crystal	system	functional	remark	result
Al_In defect near the interface between amorphous HfO2 and the amorphous In3GaZn2O8 beneath it	3.3 Å into the amorphous In3GaZn2O8 from interface 1	HSE06	one site in one model; the glass itself may hold the carrier; includes a wider rearrangement of the stack; this method missed its lab check	transition level above valence band of amorphous In3GaZn2O8 (+2/0) 0.75 eV
near-interfacial V_O defect with one H atom added, a-Al2O3 on a-In3GaZn2O8	0.4 Å into the amorphous Al2O3 from interface 1	TASK	one site in one model; one charge is only metastable; the passivant doesn't stay bonded at the defect; includes a wider rearrangement of the stack; its depth differs with its charge; the same calculation in HSE06 missed its lab check	transition level above valence band of amorphous In3GaZn2O8 (+3/+1) 2.23 eV